Computed values

Calculations on Ga3Co2Ti3 (10-10) in P-62m (22.8 Å film) with HSE yield an average DOS within approximately ±0.2 eV of the Fermi level of 0.368 states/eV per atom.

Calculations on the (101) surface of Ru2CoAl3 in P4/mmm (13.9 Å film) with r²SCAN yield an average DOS within approximately ±0.2 eV of the Fermi level of 0.709 states/eV per atom.

Calculations on a slab model of the (10-10) surface of Sn2Pd6Si (about 12 Å thick (on the ordered crystal's own axes)) with OFR2 yield an average DOS within approximately ±0.2 eV of the Fermi level of 0.314 states/eV per atom.

Calculations on AuNi2Pt3 in P4/mmm with PBEsol+SOC yield an average DOS within approximately ±0.2 eV of the Fermi level of 1.364 states/eV per atom, a largest atomic spin magnetic moment of 0.536 μ_B and a max. abs. orbital moment on a single atom of 0.087 μ_B.